Crystal & System & Method & Binding energy E$_b$ for F$_{\mathrm{O}}^{+1}$ + v$_{\mathrm{O}}^{+2}$ → (F$_{\mathrm{O}}$–v$_{\mathrm{O}}$)$^{+3}$ (energy released on pairing) [eV] & Binding energy E$_b$ for F$_{\mathrm{O}}^{+1}$ + v$_{\mathrm{O}}^{+1}$ → (F$_{\mathrm{O}}$–v$_{\mathrm{O}}$)$^{+2}$ (energy released on pairing) [eV] & Binding energy E$_b$ for F$_{\mathrm{O}}^{+1}$ + v$_{\mathrm{O}}^{0}$ → (F$_{\mathrm{O}}$–v$_{\mathrm{O}}$)$^{+1}$ (energy released on pairing) [eV] & Binding energy E$_b$ for F$_{\mathrm{O}}^{+1}$ + v$_{\mathrm{O}}^{-1}$ → (F$_{\mathrm{O}}$–v$_{\mathrm{O}}$)$^{0}$ (energy released on pairing) [eV] \\
\hline
m-zirconium oxide & F–vacancy defect pair (FO–VO) & r²SCAN & -0.30 & -0.20 & 0.02 & 0.28 \\